First-principles data

With ωB97X-D3(BJ), we obtain for the transition state of the gas-phase ligand exchange SiH3N(CH3)2 + Zn(C2H5)2 → SiH3CH2CH3 + Zn(N(CH3)2)(C2H5) (singlet pathway) a Si-N distance (breaking bond) of 1.89 Å, an order of the breaking silicon-nitrogen bond from Mayer analysis of 0.68, a Zn-C distance (breaking bond) of 2.22 Å, an order of the breaking zinc-carbon bond from Mayer analysis of 0.41, a Si-C distance (forming bond) of 2.22 Å and a Mayer bond order (MBO) of the Si–C bond being formed of 0.62.

With B3LYP-D4/C-PCM, we obtain for the fourth transition state in the aqueous cleavage of the Si-N bond of Si(NHSiH3)2F-NHSiH3 (a cluster model of silicon nitride) by HF with H3PO4 (3 further explicit waters, etchant at 1 mol/L, its parts already together, associative path; at this point: 2 H transfers) a Si-N bond distance (bond to the leaving group) of 1.953 Å and an absolute value of the imaginary frequency of 680 cm-1.

With B3LYP-D4/C-PCM, we obtain for the first transition state in the aqueous cleavage of the Si-N bond of Si(OH)2-NH in the ring Si(OH)2NH(SiH2NH)3 (a cluster model of silicon nitride) by F⁻ (3 further explicit waters, etchant at 1 mol/L, associative path; at this point: Si-F forms) a Si-N bond distance (bond to the leaving group) of 1.734 Å, an absolute value of the imaginary frequency of 51 cm-1, a Si-F distance (forming bond) of 2.344 Å and a bond angle between the attacking and departing groups of 77 deg.

With B3LYP-D4/C-PCM, we obtain for the fifth transition state in the aqueous cleavage of the Si-N bond of Si(NH2)F2-NH2 (a cluster model of silicon nitride) by H3PO4 (3 further explicit waters, etchant at 1 mol/L, associative path; at this point: 2 H transfers) a Si-N bond distance (bond to the leaving group) of 1.911 Å and an absolute value of the imaginary frequency of 491 cm-1.

Calculations on the transition state of the gas-phase reaction Si(CH3)2(N(CH3)2)2 + cyclo[CH2SiH2CH2SiH2] → Si(CH3)2(N(CH3)2)(CH2SiH2CH2SiH2N(CH3)2) (singlet path; second reactant: a molecular model of a carbosilane ring of two Si; surface modeled: a low-k organosilicate) with ωB97X-D3(BJ) yield a Si-N distance (breaking bond) of 1.94 Å, an order of the breaking silicon-nitrogen bond from Mayer analysis of 0.65, a Si-C distance (breaking bond) of 2.61 Å, an order of the breaking silicon-carbon bond from Mayer analysis of 0.26, a Si-C distance (forming bond) of 2.52 Å and a Mayer bond order (MBO) of the Si–C bond being formed of 0.42.

With B3LYP-D4/C-PCM, we obtain for the sixth transition state in the aqueous cleavage of the Si-N bond of Si(NH2)2F-N(SiH3)2 (a cluster model of silicon nitride) by acid hydrolysis with H3O⁺ (3 further explicit waters, etchant at 1 mol/L, associative path; at this point: Si-N breaks) a Si-N bond distance (bond to the leaving group) of 2.694 Å and an absolute value of the imaginary frequency of 99 cm-1.

Calculations on the intermediate in the aqueous cleavage of the Si-N bond of Si(OH)2-NH in the ring Si(OH)2NH(SiH2NH)3 (a cluster model of silicon nitride) by HF with H3O⁺ (3 further explicit waters, etchant at 1 mol/L, its parts already together, associative path; at this point: adduct) with B3LYP-D4/C-PCM yield a Si-N bond distance (bond to the leaving group) of 1.869 Å, an internuclear separation R(Si–F) of the new bond of 1.731 Å and an angle between the newly formed bond and the leaving-group bond of 87 deg.

With B3LYP-D4/C-PCM, we obtain for the first intermediate in the aqueous cleavage of the Si-N bond of Si(NH2)3-N(CH3)SiH3 (a cluster model of SiCN) by water (helped by H3PO4) (3 further explicit waters, etchant at 1 mol/L, associative path; at this point: adduct) a Si-N bond distance (bond to the leaving group) of 1.766 Å, an internuclear separation R(Si–O) of the new bond of 1.803 Å and an angle between the newly formed bond and the leaving-group bond of 93 deg.

With ωB97X-D3(BJ), we obtain for the transition state of the gas-phase reaction HN(CH3)2 + SiCl(OSiH3)3 → HCl + Si(OSiH3)3(N(CH3)2) (singlet path, step 2 of 2; second reactant: a molecular model of a chloride; surface modeled: silica) a Si-N internuclear distance for the bond formed in going from reactants to products of 1.75 Å and a Mayer bond order of the Si–N bond formed in the reaction of 1.04.

With B3LYP-D4/C-PCM, we obtain for transition state 3 for aqueous-phase rupture of the Si–N bond by H2F3⁻ in a Si(OH)3-N(SiH3)2 cluster representing silicon nitride (3 further explicit waters, etchant at 1 mol/L, associative path; at this point: Si-N breaks) a Si-N bond distance (bond to the leaving group) of 2.341 Å and an absolute value of the imaginary frequency of 185 cm-1.

With B3LYP-D4/C-PCM, we obtain for the first transition state of the Si-N bond-breaking wet-etch reaction between aqueous H3PO4 and Si(NH2)3-NHSiF3 (SiN_x cluster model) (3 further explicit waters, etchant at 1 mol/L, associative path; at this point: Si-O forms) a Si-N bond distance (bond to the leaving group) of 1.736 Å, an absolute value of the imaginary frequency of 91 cm-1, a Si-O distance (forming bond) of 2.368 Å and a bond angle between the attacking and departing groups of 79 deg.

Calculations on the fourth intermediate in the aqueous cleavage of the Si-N bond of Si(NH2)(OH)2-NH2 (a cluster model of silicon nitride) by HF with H3O⁺ (3 further explicit waters, etchant at 1 mol/L, its parts already together, associative path; at this point: adduct) with B3LYP-D4/C-PCM yield a Si-N bond distance (bond to the leaving group) of 1.955 Å, an internuclear separation R(Si–F) of the new bond of 1.637 Å and an angle between the newly formed bond and the leaving-group bond of 86 deg.

With B3LYP-D4/C-PCM, we obtain for the second transition state in the aqueous cleavage of the Si-N bond of Si(NH2)2F-NHSiH3 (a cluster model of silicon nitride) by NH2OH (by its O) (3 further explicit waters, etchant at 1 mol/L, associative path; at this point: H transfer) a Si-N bond distance (bond to the leaving group) of 1.743 Å and an absolute value of the imaginary frequency of 829 cm-1.

Calculations on the second saddle point along the path for aqueous-phase Si–N cleavage by HF2⁻ in a Si(NHSiH3)F2–NHSiH3 cluster representing silicon nitride (3 further explicit waters, etchant at 1 mol/L, associative path; at this point: 2 H transfers) with B3LYP-D4/C-PCM yield a Si-N bond distance (bond to the leaving group) of 1.718 Å and an absolute value of the imaginary frequency of 866 cm-1.

Calculations on the fifth transition state in the aqueous cleavage of the Si-N bond of SiF3-N(SiH3)2 (a cluster model of silicon nitride) by F⁻ with NH4⁺ (3 further explicit waters, etchant at 1 mol/L, its parts already together, associative path; at this point: Si-N breaks) with B3LYP-D4/C-PCM yield a Si-N bond distance (bond to the leaving group) of 2.642 Å and an absolute value of the imaginary frequency of 72 cm-1.

Calculations on the second intermediate (IM2) in Si-N bond cleavage by HF(aq) in silicon nitride modeled as the cluster Si(NH2)3-NHSi(OH)3 (3 further explicit waters, etchant at 1 mol/L, associative path; at this point: adduct) with B3LYP-D4/C-PCM yield a Si-N bond distance (bond to the leaving group) of 1.885 Å, an internuclear separation R(Si–F) of the new bond of 1.700 Å and an angle between the newly formed bond and the leaving-group bond of 89 deg.